First-principles data

## elemental silicon (Si), As_Si–Ga_Si pair, minimum-energy configuration at every charge state
DFT-HSE06 results
relaxation volume (charge 0): 5.4 Å³
slope of the formation energy with tensile biaxial strain in the (001) plane (charge 0): -41 meV/%
slope of the formation energy with tensile strain under uniaxial stress along [110] (charge 0): -19 meV/%

## zircon-type hafnium(IV) silicate, point defect Ti_Hf, minimum-energy configuration at every charge state
DFT-r2SCAN results
remark: not checked against measurements
relaxation volume (charge -1, Fermi level at the valence band top): -0.5 Å³
relaxation volume (charge -1, Fermi level at the conduction band bottom): -4.5 Å³

## wurtzite ZnO [P63mc], Ni on Zn's site, in its lowest form at each charge
DD-r2SCAN results
remark: not checked against measurements
relaxation volume (charge 0): 0.0 Å³
slope of the formation energy with tensile biaxial strain in the (001) plane (charge 0): -18 meV/%
slope of the formation energy with tensile strain under uniaxial stress along [100] (charge 0, minimum over orientations): -10 meV/%
slope of the formation energy with tensile strain under uniaxial stress along [100] (charge 0, maximum over orientations): 6 meV/%

## rutile GeO2 [P42/mnm], F on O's site next to a vacancy of O, in the lowest form on its migration path
DFT-r2SCAN results
remark: the pair may not be bound; a rival form or path lies close; not checked against measurements
relaxation volume (charge +3, Fermi level at the valence band top): 6.2 Å³
relaxation volume (charge +3, Fermi level at the conduction band bottom): 30.9 Å³

## Mo3Al [Pm-3n], Cl substituting for Mo in an off-center position
DFT-r2SCAN results
relaxation volume (216-site supercell): 3.5 Å³
distance from the defect atom to the nearest Al atom: 2.46 Å
displacement of the Cl defect atom from the center of its site: 0.73 Å
Bader charge of the Cl defect atom: -1.00 e

## A-lanthanum sesquioxide, Ge_La–H_i pair, minimum-energy configuration at every charge state
DFT-r2SCAN results
remark: not checked against measurements
relaxation volume (charge +2, Fermi level at the valence band top): 4.6 Å³
relaxation volume (charge +2, Fermi level at the conduction band bottom): 5.1 Å³
slope of the formation energy with tensile biaxial strain in the (001) plane (charge +2, Fermi level at the valence band top): 228 meV/%
slope of the formation energy with tensile strain under uniaxial stress along [100] (charge +2, Fermi level at the valence band top, minimum over orientations): 14 meV/%
slope of the formation energy with tensile strain under uniaxial stress along [100] (charge +2, Fermi level at the valence band top, maximum over orientations): 60 meV/%

## L12 scandium trialuminide, point defect Y_Sc
DFT-PBEsol results
remark: not checked against measurements
relaxation volume: 7.8 Å³
slope of the formation energy with tensile biaxial strain in the (001) plane: -69 meV/%
slope of the formation energy with tensile strain under uniaxial stress along [100]: -29 meV/%

## α-quartz SiO2 [P3221], N on O's site next to P on Si's site, in its lowest form at each charge
DD-r2SCAN results
remark: not checked against measurements
relaxation volume (charge 0): -4.8 Å³
slope of the formation energy with tensile biaxial strain in the (001) plane (charge 0): 18 meV/%
slope of the formation energy with tensile strain under uniaxial stress along [100] (charge 0, minimum over orientations): -2 meV/%
slope of the formation energy with tensile strain under uniaxial stress along [100] (charge 0, maximum over orientations): 21 meV/%

## C11b moly disilicide, point defect In_Si
DFT-PBEsol results
remark: not checked against measurements
relaxation volume: 8.6 Å³
slope of the formation energy with tensile biaxial strain in the (001) plane: -116 meV/%
slope of the formation energy with tensile strain under uniaxial stress along [100]: -43 meV/%

## m-hafnium(IV) oxide, point defect H_i, in the most stable geometry along its diffusion pathway
DFT-r2SCAN results
remark: a rival form or path lies close; not checked against measurements
relaxation volume (charge +1, Fermi level at the valence band top): -0.1 Å³
relaxation volume (charge +1, Fermi level at the conduction band bottom): 0.8 Å³

## cubic Y2O3 [Ia-3], interstitial C, in the lowest form on its migration path
DFT-PBEsol results
remark: a rival form or path lies close; not checked against measurements
relaxation volume (charge +4, Fermi level at the valence band top): 17.8 Å³
relaxation volume (charge +4, Fermi level at the conduction band bottom): 34.2 Å³

## β-trisilicon tetranitride [P63/m], point defect Zn_Si, minimum-energy configuration at every charge state
DD-r2SCAN results
remark: not checked against measurements
relaxation volume (charge -2, Fermi level at the valence band top): 9.2 Å³
relaxation volume (charge -2, Fermi level at the conduction band bottom): 4.7 Å³
slope of the formation energy with tensile biaxial strain in the (001) plane (charge -2, Fermi level at the valence band top): -212 meV/%
slope of the formation energy with tensile strain under uniaxial stress along [100] (charge -2, Fermi level at the valence band top, minimum over orientations): -90 meV/%
slope of the formation energy with tensile strain under uniaxial stress along [100] (charge -2, Fermi level at the valence band top, maximum over orientations): -22 meV/%

## theta-Al2O3 [C2/m], N on O's site, in its lowest form at each charge
DFT-HSE06 results
remark: not checked against measurements
relaxation volume (charge 0): 2.6 Å³

## Ni2Al3 [P-3m1], point defect Mg_Ni
DFT-r2SCAN results
relaxation volume (180-site supercell): 12.6 Å³
distance from the defect atom to the nearest Al atom: 2.55 Å
Bader charge of the Mg defect atom: 1.49 e

## monoclinic ZrO2 [P21/c], Cl on O's site next to interstitial O, in its lowest form at each charge
DFT-r2SCAN results
remark: not checked against measurements
relaxation volume (charge -1, Fermi level at the valence band top): 9.1 Å³
relaxation volume (charge -1, Fermi level at the conduction band bottom): 8.9 Å³
slope of the formation energy with tensile biaxial strain in the (001) plane (charge -1, Fermi level at the valence band top): -112 meV/%
slope of the formation energy with tensile strain under uniaxial stress along [100] (charge -1, Fermi level at the valence band top): -31 meV/%

## ruthenium monosilicide (RuSi) [Pm-3m], bound C–vacancy pair, with the vacancy on the Ru site,, 2 Si and 3 Ru around the carbon atom
DFT-r2SCAN results
remark: rough, from a coarse k-mesh
relaxation volume: 5.2 Å³